Computed values

crystal	space group	case	functional	low-frequency dielectric constant used as input to AMSET	effective polar optical phonon energy [meV]
Sn₂CsGeSb₃	Pnma, #62	temperature: 900, bands: hse06, carriers: electrons, doping: 19	phonons at Γ and the response to a field (r2SCAN)	16.1	9
Ba₄As₂Se	I4̄2d, #122	temperature: 600, bands: hse06, carriers: holes, doping: 19	phonons at Γ and the response to a field (r2SCAN+rVV10)	20.5	19
ZnSb₂	Pna2₁, #33	temperature: 900, bands: hse06, carriers: electrons, doping: 19	phonons at Γ and the response to a field (r2SCAN)	13.6	19
CuAsTe₂	Pnma, #62	temperature: 600, bands: hse06, carriers: holes, doping: 19	phonons at Γ and the response to a field (r2SCAN+rVV10)	42.7	14
LaPtSb	F-43m	temperature: 900, bands: hse06, carriers: holes, doping: 19	phonons at Γ and the response to a field (r2SCAN)	21.2	15
AgNaSb₂	P2₁2₁2₁, #19	-	phonons at Γ and the response to a field (r2SCAN)	21.3	11
Cu₂NaAsSe₄	I4̄2m, #121	temperature: 600, bands: hse06, carriers: holes, doping: 19	phonons at Γ and the response to a field (r2SCAN)	15.2	9
Cu₃AgO₂	Cmce, #64	temperature: 600, bands: hse06, carriers: holes, doping: 19	phonons at Γ and the response to a field (r2SCAN+U)	8.1	21